DFT results

compound; space group; theory; remark; ΔEf [eV atom⁻¹]
lithium hexafluoroplumbate (Li2PbF6); P321; r2SCAN; -; -2.6
C2 Ge1 Si7; R3m; HSE06; doubtful: it includes the strain energy of another functional's geometry; 0.3